DFT results

crystal, system, method, remark, isotropic ²⁷Al HFCC [MHz], ²⁷Al anisotropic hyperfine constant b (A∥ = a + 2b) [MHz]
AlN, "(Ge_Al + Ge_Al) complex, charge -1, spin 1/2, about Cs symmetry, nucleus: Al with 4 N at 1.85 to 1.89 Å, 5.0 Å from the atom with the most spin", r2SCAN on HSE06 geometries, this charge is never the stable one; the isotropic part lacks core polarization, 14.0, 0.74